Simulation summary

[HSE06] tetragonal Mo1 O5 P1 in P4/n: electron mass in the lightest direction = 1.7 m_e, electron mass in the heaviest direction = 2.5 m_e, electron density of states mass = 3.3 m_e, effective density of conduction states at 300 K = 1.5e+20 per cm³, hole mass = 6.2 m_e, hole mass in the lightest direction = 5.3 m_e
[HSE06] YFe2O4 in C2/m: electron mass in the lightest direction = 1.3 m_e, electron density of states mass = 8.9 m_e, effective density of conduction states at 300 K = 6.6e+20 per cm³, hole mass = 22 m_e, hole mass in the lightest direction = 16 m_e, hole mass in the heaviest direction = 47 m_e
[HSE06 with spin–orbit coupling] tetragonal barium calcium bismuth sulfide Ba₂Ca₂Bi₂S in I4/mmm: electron mass in the lightest direction = 0.15 m_e, electron mass in the heaviest direction = 1.2 m_e, electron density of states mass = 0.27 m_e, effective density of conduction states at 300 K = 3.5e+18 per cm³, hole mass = 0.17 m_e, hole mass in the lightest direction = 0.12 m_e
[HSE06 with spin–orbit coupling] tetragonal Ag1 Cu1 Hg1 Se4 Sn1 in I4̄: electron mass in the lightest direction = 0.047 m_e, electron mass in the heaviest direction = 0.075 m_e, electron density of states mass = 0.045 m_e, effective density of conduction states at 300 K = 2.4e+17 per cm³, hole mass = 0.51 m_e, hole mass in the lightest direction = 0.44 m_e
[HSE06] tetragonal vanadium sulfide V₅S₄ in I4/m: electron mass in the lightest direction = 0.44 m_e, electron mass in the heaviest direction = 11 m_e, electron density of states mass = 6.0 m_e, effective density of conduction states at 300 K = 3.7e+20 per cm³, hole mass = 4.1 m_e, hole mass in the lightest direction = 1.5 m_e
[HSE06] orthorhombic Se1 Si2 in Cmcm: electron mass in the lightest direction = 0.14 m_e, electron mass in the heaviest direction = 22 m_e, electron density of states mass = 0.86 m_e, effective density of conduction states at 300 K = 2e+19 per cm³, hole mass = 0.32 m_e, hole mass in the lightest direction = 0.15 m_e
[HSE06 with spin–orbit coupling] tetragonal Bi1 La1 O1 Se2 in P4/nmm: electron mass in the lightest direction = 0.092 m_e, electron density of states mass = 0.88 m_e, effective density of conduction states at 300 K = 2.1e+19 per cm³, hole mass = 0.25 m_e, hole mass in the lightest direction = 0.17 m_e, hole density of states mass = 1.5 m_e
[HSE06 with spin–orbit coupling] monoclinic Cu2 Ge1 Hg1 Se2 Te2 in C2: electron mass in the lightest direction = 0.068 m_e, electron mass in the heaviest direction = 0.074 m_e, electron density of states mass = 0.060 m_e, effective density of conduction states at 300 K = 3.7e+17 per cm³, hole mass = 0.36 m_e, hole mass in the lightest direction = 0.20 m_e
[HSE06] tetragonal BaFe₂As₂ (Ba122) in I4/mmm: electron mass in the lightest direction = 0.20 m_e, electron mass in the heaviest direction = 0.31 m_e, electron density of states mass = 0.27 m_e, effective density of conduction states at 300 K = 3.6e+18 per cm³, hole mass = 0.74 m_e, hole mass in the lightest direction = 0.51 m_e
[HSE06] orthorhombic Rb₂UF₆ (rubidium hexafluorouranate(IV)) in Cmcm: electron mass in the lightest direction = 47 m_e, electron density of states mass = 25 m_e, effective density of conduction states at 300 K = 3.1e+21 per cm³, hole mass in the lightest direction = 22 m_e, hole density of states mass = 18 m_e, effective density of valence states at 300 K = 2e+21 per cm³
[HSE06] Ca2MnAlO5 in Ima2: electron mass in the lightest direction = 0.24 m_e, electron density of states mass = 0.85 m_e, effective density of conduction states at 300 K = 2e+19 per cm³, hole mass = 1.2 m_e, hole mass in the lightest direction = 0.51 m_e, hole mass in the heaviest direction = 3.4 m_e
[HSE06 with spin–orbit coupling] chalcopyrite copper indium diselenide in I4̄2d: electron mass in the lightest direction = 0.084 m_e, electron mass in the heaviest direction = 0.094 m_e, electron density of states mass = 0.080 m_e, effective density of conduction states at 300 K = 5.7e+17 per cm³, hole mass = 0.73 m_e, hole mass in the lightest direction = 0.72 m_e; vs experiment: electron mass = 0.09 m_e (n-type), hole mass = 0.72 m_e (chalcopyrite, Burstein-Moss shift)
[HSE06 with spin–orbit coupling] HgInAsSe in R3m: electron mass in the lightest direction = 0.028 m_e, electron mass in the heaviest direction = 0.036 m_e, electron density of states mass = 0.026 m_e, effective density of conduction states at 300 K = 1e+17 per cm³, hole mass = 0.32 m_e, hole mass in the lightest direction = 0.24 m_e
[HSE06 with spin–orbit coupling] monoclinic Bi4 Ge1 S7 in Cm: electron mass in the lightest direction = 0.15 m_e, electron mass in the heaviest direction = 0.98 m_e, electron density of states mass = 0.29 m_e, effective density of conduction states at 300 K = 3.9e+18 per cm³, hole mass = 0.80 m_e, hole mass in the lightest direction = 0.60 m_e
[HSE06] tetragonal Al1 Ca2 Fe1 O3 P1 in P4/nmm: electron mass in the lightest direction = 0.55 m_e, electron mass in the heaviest direction = 6.6 m_e, electron density of states mass = 0.99 m_e, effective density of conduction states at 300 K = 2.5e+19 per cm³, hole mass = 0.67 m_e, hole mass in the lightest direction = 0.44 m_e
[HSE06] trigonal iron titanium sulfide FeTi₃S₆ in P3̄1c: electron mass in the lightest direction = 0.70 m_e, electron mass in the heaviest direction = 1.7 m_e, electron density of states mass = 2.1 m_e, effective density of conduction states at 300 K = 7.7e+19 per cm³, hole mass = 1.0 m_e, hole mass in the lightest direction = 0.90 m_e